Computed values

MnPd₃ (space group R-3m)
functional: rVV10
magnetic moment per atom: 1.14 μB/atom

CuAl2-type diiron boride, 8 GPa
functional: SOGGA
magnetic moment per atom: 1.00 μB/atom
measured: Fe2B (I4/mcm) at ambient pressure: saturation moment per atom = 1.27 μB (0 K, absolute saturation)

Co₄Ga₃Mn (space group R-3m)
functional: DFT-HSE06
magnetic moment per atom: 1.33 μB/atom

FePt₄Rh (space group Amm2)
functional: optB86b-vdW+SOC
magnetic moment per atom: 0.75 μB/atom

FeMn₂Ti₃ (space group P4/mmm), +3% biaxial strain parallel to (001), zero out-of-plane strain
functional: DFT-PBEsol
magnetic moment per atom: 0.22 μB/atom

F₂NiO₂Sr₂ (space group I4/mmm)
functional: MS-B86bl
magnetic moment per atom: 0.14 μB/atom

GdSnN (space group P4/nmm)
functional: DFT-HSE06
magnetic moment per atom: 2.19 μB/atom

In₃LaTi₂ (space group P4/mmm)
functional: DFT-HSE06
magnetic moment per atom: 0.52 μB/atom